Calculated properties

Y3Pt2Zn9 in Immm was studied in r²SCAN, where its mean Bader charge on yttrium atoms equals 1.69 e, its mean Bader charge on platinum atoms equals -1.37 e and its mean Bader charge on zinc atoms equals -0.26 e.

Ba2SrGa2 in P-3m1 was studied in r²SCAN, where its mean Bader charge on barium atoms equals 0.99 e, its mean Bader charge on strontium atoms equals 1.16 e and its mean Bader charge on gallium atoms equals -1.56 e.

Within r²SCAN, Hf6Zn5In in Immm is found to have a mean Bader charge on hafnium atoms of 0.99 e, a mean Bader charge on zinc atoms of -0.98 e and a mean Bader charge on indium atoms of -1.03 e.

Within r²SCAN, Ga2GeO4F2 in Pnma is found to have a mean Bader charge on gallium atoms of 2.12 e, a mean Bader charge on germanium atoms of 2.52 e, a mean Bader charge on oxygen atoms of -1.30 e and a mean Bader charge on fluorine atoms of -0.78 e.